At the DFT (r2SCAN) level, Nd4SbTe3 (I4/mmm) (remark: 4f moments left out) shows a net spin moment of 0.00 Bohr magnetons per atom.